{"compound": "monoclinic HfO₂", "space_group": "P2₁/c", "system": "Ca–H defect pair (Ca_Hf–Hᵢ), μ_tot(q = +2) = 1 μB, μ_tot(q = +1) = 0 μB", "method": "DD-r2SCAN", "remark": "the same atoms are lower as another defect; such values missed their lab check", "vertical emission energy if radiative (electron capture at charge +2) [eV]": 4.46}